In4SbTe3 in Pm-3m, no. 221 | r2SCAN+rVV10 | heat of formation -0.3 eV atom⁻¹
Na3AgCu4O8 in P2/m, no. 10 | r2SCAN+U | heat of formation -1.0 eV atom⁻¹
MgCdSi2P4 in Pc, no. 7 | HSEsol | heat of formation -0.4 eV atom⁻¹
LiZr2RhIrCuSn2 in P3m1, no. 156 | r2SCAN+rVV10 | heat of formation -0.6 eV atom⁻¹
Ni2O3 (dinickel trioxide) in C2/m, no. 12 | r2SCAN+U | heat of formation -0.9 eV atom⁻¹ [observed: Ni2O3 (phase not stated): formation enthalpy -489.5 kJ/mol]
Ru2HfSi in Fm-3m | DFT (r2SCAN) | heat of formation -0.8 eV atom⁻¹
HfTe3 (hafnium tritelluride) in P21/m, no. 11 | vdW-DF3-opt2 | heat of formation -0.6 eV atom⁻¹
ScAlCO in P3m1, no. 156 | r2SCAN+rVV10 | heat of formation -1.9 eV atom⁻¹
CsInWO4BrCl in C2/m | hybrid DFT (HSE06) | heat of formation -1.9 eV atom⁻¹
Ti4MoAl in Cmmm, no. 65 | DFT (r2SCAN) | heat of formation -0.2 eV atom⁻¹
PtRh2O5 in C2/c, no. 15 | hybrid DFT (HSE06) | heat of formation -0.6 eV atom⁻¹
LiCaBr3Cl2 in P21, no. 4 | HSEsol | heat of formation -1.6 eV atom⁻¹
KNaPb2Mg2In2Se8 in C2/m, no. 12 | DFT (r2SCAN) | heat of formation -1.0 eV atom⁻¹
ZnRh2Se4 in Fd-3m, no. 227 | DFT (r2SCAN) | heat of formation -0.6 eV atom⁻¹
W3TeO12 in R-3 | r2SCAN+U | heat of formation -1.9 eV atom⁻¹
ThZrSe6 in Pm | r2SCAN+rVV10 | heat of formation -1.4 eV atom⁻¹
GeSiHI in P3m1, no. 156 | r2SCAN+rVV10 | heat of formation 0.0 eV atom⁻¹
Cu3Al in I4/mmm, no. 139 | DFT (r2SCAN) | heat of formation -0.2 eV atom⁻¹ [observed: Cu3Al (phase not stated): formation enthalpy -16.8 kcal/mol (298 K)]
KMo2O4 in P-1, no. 2 | hybrid DFT (HSE06) | heat of formation -1.9 eV atom⁻¹
ScOs4B4 in I41/acd, no. 142 | DFT (PBEsol) | heat of formation -0.3 eV atom⁻¹
Be5NiTe6 in P42/mmc, no. 131 | DFT (r2SCAN) | heat of formation -0.4 eV atom⁻¹
ScMgB4 in P6/mmm, no. 191 | DFT (r2SCAN) | heat of formation -0.5 eV atom⁻¹
Cr12O17S in C2 | r2SCAN+U | heat of formation -2.2 eV atom⁻¹
ThMgAsN in R-3m, no. 166 | DFT (r2SCAN) | heat of formation -1.5 eV atom⁻¹
Tb2MgNi6Al7Si2 in Cmmm, no. 65 | DFT (PBEsol) | heat of formation -0.7 eV atom⁻¹
Zr5Al in P-6m2, no. 187 | DFT (r2SCAN) | heat of formation -0.1 eV atom⁻¹
W3FeB3 in Cmcm, no. 63 | DFT (r2SCAN) | heat of formation -0.4 eV atom⁻¹
PtGeS in Pmn21, no. 31 | r2SCAN+rVV10 | heat of formation -0.7 eV atom⁻¹
Dy3BiO3 in P-1, no. 2 | DFT (r2SCAN) | heat of formation -3.1 eV atom⁻¹
Bi2Mn2O7 in I-42d | r2SCAN+U | heat of formation -1.6 eV atom⁻¹
AgNO3 (silver(I) nitrate) in R3c, no. 161 | r2SCAN+rVV10 | heat of formation -0.3 eV atom⁻¹ [observed: AgNO3 (Pbca): formation enthalpy -124.4 kJ/mol, or -0.2579 eV/atom (298 K)]
TiNiH3 in Cmcm, no. 63 | DFT (r2SCAN) | heat of formation -0.4 eV atom⁻¹